Computed values

When Cu₂GaLaSi (space group I4mm) is calculated with r2SCAN meta-GGA, the unscreened free-carrier plasma energy ħω_p is 5.45 eV, the lowest unscreened intraband plasma energy over electric-field directions is 5.13 eV, the lowest volume plasmon energy E_p is 14.11 eV, the plasmonic FOM (−Re ε/Im ε) at 633 nm is 0.11, the solar-weighted absorptance of an optically thick sample is 44 % and the visible light transmittance of a 10 nm film is 32 %.